When trigonal In6MgSn2 in P-3m1, #164 is calculated with GGA-PBEsol, the cell parameter a is 5.172 Å, the c lattice constant is 9.883 Å, the density is 6.895 g/cm3, the average nearest-neighbor distance is 3.138 Å and the separation of the closest pair of atoms is 3.078 Å.
When monoclinic Ga2LaSr(010) surface in P2_1/m, #11 (4.3 Å thick layer) is calculated with GGA-PBEsol, the work function is 2.62 eV.
We ran rev-vdW-DF2 on hexagonal Se2SnTa(11-20) surface in P6_3/mmc, #194 (8.5 Å thick layer) (remark: doubtful: it includes the strain energy of another functional's geometry) and found that its surface energy σ is 1.01 J/m2.
When orthorhombic ordered In0.8Ga0.2N(100) surface in Imm2, #44 (6.9 Å thick layer) is calculated with PET-OMAD-S+D3(BJ) (machine-learned potential), the surface energy σ is 1.81 J/m2.
When cubic CdPb3S4 in Pm-3m, #221 is calculated with PET-MAD-S 1.6 (machine-learned potential), the Poisson's ratio from the Hill-averaged bulk and shear moduli is 0.290, the longitudinal wave velocity of the polycrystalline aggregate is 3.752 km/s, the transverse sound velocity vt of the polycrystalline aggregate is 2.041 km/s and the Debye characteristic temperature from elastic data is 230.8 K.
When Mn substituting for Fe (site 1 of 4) in Fe7PtNi6 in P4/mmm (14.3% Mn) is calculated with GGA-PBEsol, the cell parameter a is 2.525 Å, the c lattice constant is 24.59 Å, the average nearest-neighbor distance at the 12-coordinate dopant site is 2.537 Å and the volumetric strain based on volume per atom is -0.299 %.
We ran r²SCAN on cubic Co7Cu in Fm-3m, #225 and found that its cell parameter a is 7.038 Å.
When the neutral v_Pd defect (site 3 of 4) in tetragonal Pd9Sb2Zr in P4/mmm, #123 (24-atom host supercell, chemical potentials taken from the elemental phases) is calculated with rVV10 (remark: doubtful: it includes the strain energy of another functional's geometry), the ΔEf is 0.68 eV.